DFT results

Formula; Symmetry; System; Functional; Result
Ga2CS; R3m; (11-20) face, 8.8 Å film; PET-MAD-S 1.6 (machine-learned potential); surface energy σ 1.10 J m-2
Tl3Th; Pm-3m; (111) face, 8.2 Å film; r2SCAN; "average nearest-neighbor distance 3.278 angstrom; slab thickness between the outermost nuclei 5.848 angstrom; separation of the closest pair of atoms 3.246 angstrom"
zirconium titanate; Pmn21; (100) face, 3.9 Å film; PBE; CBM depth below vacuum 3.45 eV
Ge2SiN4; P21/m; (010) face, 7.6 Å film; SevenNet-l3i5 (machine-learned potential); surface energy σ 2.17 J m-2